DFT results

According to transition-state theory on optB88-vdW//r2SCAN+rVV10 (no better than guessing on published processes), the initial uptake of MoCl5 after the inhibitor aniline (100 Pa; a layer with a one-molecule gap in each cell wherever it stays) on bare Mo(110) versus α-cristobalite SiO2(101) with 4.9 single silanols per nm² (partial pressure of the precursor: 10 Pa) (remark: r2SCAN+rVV10 missed its lab check on sticking probabilities; first steps on ideal surfaces, not a film's selectivity; this approach missed its lab check on selectivity; uptake on Mo(110) may be too high; uptake on hydroxylated cristobalite may be too high) has a log10 of the uptake rate on Mo(110) over that on hydroxylated cristobalite (250 °C) of 0.0, a log10 of the uptake rate on Mo(110) over that on hydroxylated cristobalite (400 °C) of 0.0 and a log10 of the uptake rate on Mo(110) over that on hydroxylated cristobalite (550 °C) of 0.1.